Calculations on Sc3GeN2 (space group P6_3/mmc, No. 194) with r2SCAN yield a mean atomic volume of 14.0 Å^3/atom.

With r²SCAN+rVV10, we obtain for CrGa31Sb24As8 (space group Cm) a mean atomic volume of 26.9 Å^3/atom.